First-principles data

A Sr dopant on a Hf site paired with a Nb dopant on a Hf site in monoclinic hafnium oxide (charge -2, spin 1/2, about C1 symmetry, nucleus: Nb with 7 O at 1.93 to 2.32 Å, part of the defect and with the most spin) was studied in r2SCAN on HSE06 geometries (remark: transition-metal guests' couplings missed their lab check; much of the isotropic part may be the PAW potential's error; the PAW potential put a test molecule's isotropic part far off; the orbital term is left out, and may be large; in a test radical the isotropic part was over 25% off the all-electron value), where its ⁹³Nb isotropic hyperfine coupling constant equals -280 MHz.
A Nb dopant on a Sn site paired with an Al dopant on a Sn site in tetragonal rutile tin dioxide (charge +1, spin 1/2, about Cs symmetry, nucleus: Nb with 6 O at 1.89 to 2.08 Å, part of the defect, 4.69 Å from the atom with the most spin) was studied in PBEsol on HSE06 geometries (remark: transition-metal guests' couplings missed their lab check), where its ⁹³Nb isotropic hyperfine coupling constant equals -1.23 MHz and its dipolar ⁹³Nb hyperfine coupling T (A∥ = A_iso + 2T) equals 0.10 MHz.
A Nb dopant on a Ga site in gallium phosphide (GaP) (charge +1, spin 1/2, about D2d symmetry, nucleus: Nb with 4 P at 2.42 Å, part of the defect and with the most spin) was studied in DD-PBE0 on HSE06 geometries (remark: transition-metal guests' couplings missed their lab check; much of the isotropic part may be the PAW potential's error; the PAW potential put a test molecule's isotropic part far off; the orbital term is left out, and may be large), where its ⁹³Nb isotropic hyperfine coupling constant equals -55.6 MHz.